Calculated properties

## an N vacancy near the interface of Si3N4 on Si(111), 0.8 Å into the amorphous Si3N4 from interface 1, at a site bonded to 3 Si, Fermi level at the VBM of Si, against N2 molecules
r²SCAN results
remark: one site in one model; not checked against measurements
E^f (q = +1): 2.79 eV
E^f (q = 0): 3.75 eV
E^f (q = -1): 4.50 eV

## Ga on As's site near the interface of pseudomorphic In0.5Ga0.5As on InP(001), 1.0 Å into the In0.5Ga0.5As from interface 1, at a site bonded to 1 Ga + 3 In, Fermi level at the VBM of In0.5Ga0.5As, against α-Ga and grey As
HISS results
remark: one site in one model; not converged with the cell's size; a hybrid's energy for a metal is a doubtful reference; not checked against measurements
E^f (q = +2): 2.70 eV
E^f (q = +1): 2.41 eV
E^f (q = 0): 2.40 eV

## Ir(cyclo[CH2CH2CHCHCH2CHCHCH])Cp on the Ir(100) surface
optB88-vdW//rev-vdW-DF2 results
remark: the same calculation in rev-vdW-DF2 missed its lab check; an adsorbate's ring lies on the surface, and has nearly left its metal
formation energy, ΔE_form, using solid Ir, CH4 gas and H2 gas as references: 10.07 eV

## C_Hf point defect close to the interface of amorphous HfO2 on amorphous InGaZn4O7, 1.2 Å into the amorphous HfO2 from interface 1, at a site bonded to 5 O, Fermi level at the VBM of amorphous InGaZn4O7, against graphite and hcp Hf
HSE06 results
remark: one site in one model; a hybrid's energy for a metal is a doubtful reference; not checked against measurements
E^f (q = 0): 6.68 eV

## AlH(CH3) adsorbed on Al-terminated RuAl(100) precovered with 1.9 chd per nm², 1.61 nm² cell, chd: 1,3-cyclohexadiene
r²SCAN+rVV10//rev-vdW-DF2 results
remark: the same calculation in rev-vdW-DF2 missed its lab check on clean surfaces
E_form (ref. Al(s), CH4(g)): 0.12 eV

## V_O defect in the interface region of a-La2O3 on a-SiO2, mixed La/Si coordination (2 La, 1 Si), 0.3 Å inside a-SiO2 from interface 1, E_F at the top of the a-La2O3 valence band, μ set by molecular O2
HSE06 results
remark: one site in one model; not checked against measurements
E^f (q = +1): 3.56 eV
E^f (q = 0): 5.73 eV

## cyclo-C(O)CHCHCHCHCH adsorption structure on Rh(100)
rev-vdW-DF2 results
remark: this method missed its lab check
E_f [H2O(g)/CH4(g)/H2(g) reference]: 4.47 eV

## vacancy on the Ga site near the interface of HfO2 and GaN (0001), 1.6 Å into the GaN from interface 2, the N face, (000-1), of GaN against HfO2, at a site bonded to 4 N, Fermi level at the VBM of GaN, against α-Ga
r²SCAN results
remark: one site in one model; includes a wider rearrangement of the stack; not converged with the cell's size; not checked against measurements
E^f (q = +3): 1.11 eV
E^f (q = +2): 1.47 eV
E^f (q = +1): 2.42 eV
E^f (q = 0): 3.77 eV
E^f (q = -1): 5.61 eV
E^f (q = -2): 8.03 eV

## NH2NH adsorbed on Mo(110) precovered with 3.6 PF3 per nm², 1.12 nm² cell
optB88-vdW//rev-vdW-DF2 results
remark: the same calculation in rev-vdW-DF2 missed its lab check on clean surfaces
formation energy referenced to gas-phase NH3 and H2: -0.82 eV
E_ads − E_ads(clean surface), positive if weaker: -0.41 eV

## C2H5 adsorbate on D0₂₃-type ZrAl3(110), Al termination
r²SCAN+rVV10//rev-vdW-DF2 results
remark: the same calculation in rev-vdW-DF2 missed its lab check
formation energy referenced to gas-phase CH4 and H2: 1.09 eV

## O_i point defect near the interface of a-ZrO2 on a-Al2O3, d = 2.6 Å into a-Al2O3 (interface 2), coordination 2 Al + 1 O for charge +2 and 3 Al for charge -2, Fermi level at the a-ZrO2 valence-band maximum, μ from O2 molecules
HISS results
remark: one site in one model; the defect moves or rebonds away from this site; its depth differs with its charge; not checked against measurements
E^f (q = -1): 3.84 eV

## Ni2Al3 (space group P-3m1), neutral vacant Ni site, rich limits from the elemental reference phases or the onset of spontaneous vacancy formation, neglecting secondary compound phases
PBEsol on r²SCAN geometries results
remark: not checked against measurements
E_f (Ni-rich): 2.05 eV
E_f (Al-rich): 0.50 eV

## O vacancy near the o-HfO2(100)/a-SiO2 interface, 0.3 Å into the orthorhombic HfO2 from interface 2, at a site bonded to 2 Hf + 1 Si, Fermi level at the VBM of orthorhombic HfO2, against O2 molecules
HISS results
remark: one site in one model; a nearby site is lower; a lower state of another sort isn't counted; not checked against measurements
E^f (q = +1): 2.84 eV

## CHCHCHCHCHCH adsorbed on Pt(111)
optB88-vdW//rev-vdW-DF2 results
remark: the same calculation in rev-vdW-DF2 missed its lab check
formation energy referenced to gas-phase CH4 and H2: 5.51 eV

## interstitial O near the interface of amorphous Al2O3 on β-Ga2O3(-201), 4.2 Å into the β-Ga2O3 from interface 1, bonded to 2 O at charge +2, bonded to 3 Ga at charge -2, Fermi level at the VBM of β-Ga2O3, against O2 molecules
HSE06 results
remark: one site in one model; its depth differs with its charge; not checked against measurements
E^f (q = +1): 0.86 eV

## COOH on the dmpd-covered Ru(10-15) surface (1.2 dmpd nm⁻²), 1.69 nm² cell, dmpd: 2,4-dimethylpentadienyl
optB88-vdW//rev-vdW-DF2 results
remark: the same calculation in rev-vdW-DF2 missed its lab check on clean surfaces
E_f [H2O(g)/CH4(g)/H2(g) reference]: 0.69 eV

## near-interface V_In at the cation-terminated In0.5Ga0.5As(001)/Al2O3 interface, 0.3 Å into the In0.5Ga0.5As from interface 2, the lower cation-terminated (001) face of In0.5Ga0.5As against Al2O3, at a site bonded to 2 As + 3 O, Fermi level at the VBM of In0.5Ga0.5As, against tetragonal In
HSE06 results
remark: one site in one model; includes a wider rearrangement of the stack; a hybrid's energy for a metal is a doubtful reference; not checked against measurements
E^f (q = +2): 2.78 eV
E^f (q = -2): 4.26 eV
E^f (q = -3): 5.07 eV

## [CH3][N]1[Si]2[N]([CH3])[C]12[CH3] adsorbed on Ni(111)
r²SCAN+rVV10//rev-vdW-DF2 results
remark: the same calculation in rev-vdW-DF2 missed its lab check
formation energy referenced to gas-phase CH4, NH3, SiH4 and H2: 2.67 eV

## CH3C(CH2)NCHCH adsorbed on Ni/Si-terminated NiSi(010) (axes b < a < c)
r²SCAN+rVV10//rev-vdW-DF2 results
remark: the same calculation in rev-vdW-DF2 missed its lab check
E_f [CH4(g)/NH3(g)/H2(g) reference]: 4.14 eV

## SiH2I adsorbed on Si-terminated IrSi(011) (axes b < a < c) with 5.1 F per nm² adsorbed beforehand, simulation cell of 1.57 nm² in the surface plane
rev-vdW-DF2 results
remark: this method missed its lab check on clean surfaces; a bond is so stretched that an adsorbate may be little more than its pieces; an adsorbed state may be short-lived
E_f [SiH4(g)/HI(g)/H2(g) reference]: -2.86 eV

## interstitial N2 molecule in amorphous In-Ga-Zn oxide (In:Ga:Zn = 2:1:2), void-adjacent site where it sits as molecular N2 in charge state 0, neither N bonded to a metal, E_F at the CBM, relative to N2 gas
r²SCAN results
remark: a learned potential made the glass; not checked against measurements; without dispersion; one site in one model; includes a lasting rearrangement of the glass
defect formation energy E^f[X^q] for q = 0: 1.27 eV

## SiH3SiH2 on Si-precovered (8.2 Si/nm²) Ru/Si-terminated CsCl-type RuSi(110), simulation cell of 0.97 nm² in the surface plane
RPBE//rev-vdW-DF2 results
remark: the same calculation in rev-vdW-DF2 missed its lab check on clean surfaces; the surface itself rearranges; an adsorbed state may be short-lived
formation energy referenced to gas-phase SiH4 and H2: -0.13 eV

## vacancy on the C sublattice near the nitrided SiO2/4H-SiC interface on the polar faces, 0.8 Å into the 4H-SiC from interface 2, the C face, (000-1), of 4H-SiC against nitrided SiO2, at a site bonded to 1 O + 3 Si, Fermi level at the VBM of 4H-SiC, against graphite
r²SCAN results
remark: one site in one model; the defect moves or rebonds away from this site; not checked against measurements
E^f (q = +2): -0.39 eV

## interstitial H defect in the near-interface region of an amorphous Al2O3/bixbyite In2O3(001) stack, 2.1 Å into the bixbyite In2O3 from interface 1, bonded to 1 O at charge +1, bonded to 1 In at charge -1, Fermi level at the VBM of bixbyite In2O3, against H2 molecules
r²SCAN results
remark: one site in one model; its depth differs with its charge; not checked against measurements
E^f (q = +1): -2.03 eV

## O interstitial in amorphous In-Zn-O (In:Zn = 1:5), site that relaxes to a peroxide ion in charge state 0, with one O bonded to two In at 2.16 and 2.21 Å and the second O to two Zn at 1.97 and 2.00 Å, E_F = E_CBM, μ referenced to ½O2
r²SCAN results
remark: a learned potential made the glass; not checked against measurements, and a related check on crystals missed; a single hole may be bound too weakly; one site in one model; includes a lasting rearrangement of the glass; a lower form of another sort isn't counted
defect formation energy E^f[X^q] for q = -1: -0.15 eV

## Ga_Al point defect close to the interface of amorphous Al2O3 on amorphous InGaZn4O7, 0.0 Å into the amorphous InGaZn4O7 from interface 2, at a site bonded to 4 O, Fermi level at the VBM of amorphous InGaZn4O7, against α-Ga and fcc Al
r²SCAN results
remark: one site in one model; not checked against measurements
E^f (q = 0): 3.08 eV

## MoF adsorbed on the Si-terminated Mo3Si(110) surface pre-covered by 5.9 F nm⁻², simulation cell of 1.35 nm² in the surface plane
optB88-vdW//rev-vdW-DF2 results
remark: the same calculation in rev-vdW-DF2 missed its lab check on clean surfaces; the layer rearranges into a higher form than its reference, and a lower one may exist
formation energy, ΔE_form, using solid Mo, HF gas and H2 gas as references: 0.20 eV
E_ads − E_ads(clean surface), positive if weaker: 0.74 eV

## Ta(NH3)Cp adsorbed on N-terminated ε-TaN(10-11)
optB88-vdW//rev-vdW-DF2 results
remark: the same calculation in rev-vdW-DF2 missed its lab check
formation energy relative to Ta(s), CH4(g), NH3(g) and H2(g): 2.89 eV

## near-interface Sn_Ga in a-SiO2/a-InGaZnO4 (model 2), 6.3 Å into the amorphous InGaZnO4 from interface 1, at a site bonded to 4 O, Fermi level at the VBM of amorphous InGaZnO4, against grey Sn and α-Ga
r²SCAN results
remark: one site in one model; not checked against measurements
E^f (q = +1): -0.11 eV

## interstitial H near the HfO2/Ge(001) interface, 1.4 Å into the amorphous HfO2 from interface 2, the lower (001) face of Ge against HfO2, bonded to 1 O at charge +1, bonded to 2 Hf at charge -1, Fermi level at the VBM of Ge, against H2 molecules
r²SCAN results
remark: one site in one model; not checked against measurements
E^f (q = +1): -1.12 eV

## V_O defect in the vicinity of the interface between HfO2 and the Ga-terminated (001) surface of GaAs, 1.1 Å into the amorphous HfO2 from interface 2, the lower cation-terminated (001) face of GaAs against HfO2, at a site bonded to 1 Ga + 2 Hf, Fermi level at the VBM of GaAs, against O2 molecules
r²SCAN results
remark: one site in one model; includes a wider rearrangement of the stack; the defect moves or rebonds away from this site; not converged with the cell's size; a lower structure may be missing; not checked against measurements
E^f (q = +2): 1.75 eV

## SiH3SiHSiH3 on the Si-terminated (112) surface of tetragonal WSi2 bearing 4.8 CH3 species per nm², simulation cell of 1.24 nm² in the surface plane
RPBE//rev-vdW-DF2 results
remark: the same calculation in rev-vdW-DF2 missed its lab check on clean surfaces; the layer rearranges into a higher form than its reference, and a lower one may exist
formation energy referenced to gas-phase SiH4 and H2: 1.60 eV
E_ads − E_ads(clean surface), positive if weaker: 1.92 eV